First-principles data

TASK on r2SCAN+rVV10 geometries run on Cl-doped 2H-WS2 (P63/mmc) with 1.56% of S sites substituted (5.7×10²⁰ cm⁻³), bulk layered crystal, periodic neutral dopants, undoped r2SCAN+rVV10 lattice, site symmetry m, no SOC (remark: not checked against measurements; another form is close in energy, and other methods may prefer it) finished: separation above the conduction band edge of the valley at 0.25 of the way from K to H, undoped host = 0.022 eV, change on doping in the energy of the conduction valley at 0.25 of the way from K to H relative to the band edge = 0.055 eV
r2SCAN on r2SCAN+rVV10 geometries run on 2H-MoSe2 (P63/mmc) with F on 6.25% of the Se sites (2.0×10²¹ cm⁻³), bulk layered crystal, periodic array of neutral dopants, at the undoped r2SCAN+rVV10 lattice, site symmetry m, no spin-orbit coupling (remark: not checked against measurements; another form is close in energy, and other methods may prefer it) finished: separation above the conduction band edge of the valley at 0.25 of the way from K to H, undoped host = 0.179 eV, change on doping in the energy of the conduction valley at 0.25 of the way from K to H relative to the band edge = 0.005 eV, energy of the K valence-band valley below the valence-band maximum in the undoped host = 0.322 eV, change in the K-point valence valley depth below the VBM due to doping = -0.002 eV